crystal; space group; case; functional; remark; result
CdSe; P63mc; extrinsic stacking fault on (0001), repeated every 53 Å; r2SCAN; not checked against measurements; "theoretical bandgap narrowing 0.024 eV; valence band edge shift with respect to the perfect crystal 0.006 eV; conduction band offset relative to the perfect crystal (positive upward) -0.018 eV"
perovskite KTaO3; -; (001) film at +2% biaxial strain, space group Amm2; r²SCAN+rVV10; not checked against measurements; "VBM O fraction 1; Ta contribution to the conduction band minimum 0.91; O contribution to the conduction band minimum 0.07"